DFT results

Formula; Space group; System; Theory; Remark; Result
AgBiSF2; Cmcm, no. 63; (1 1 0) surface, 11.0 Å slab; WC; -; E_vac − E_VBM 5.98 eV
Bi2S3O12; C2/c, no. 15; Sb_Bi, 1 out of 4; PBEsol; doubtful: the cell isn't fully relaxed; substitutional energy 0.72 eV
La2BiO5; C2, no. 5; Va_La^0 (site 3 of 4), simulation box of 32 atoms; r²SCAN; -; "average outward movement of the atoms coordinating the defect site 0.420 angstrom; maximum displacement of a host atom from its unrelaxed position 1.596 angstrom"
Ni2GaGe2; Pmmn, no. 59; (1 0 0) surface, 6.0 Å slab; r2SCAN+rVV10; -; N(E) within ~0.2 eV of EF 0.446 states/eV per atom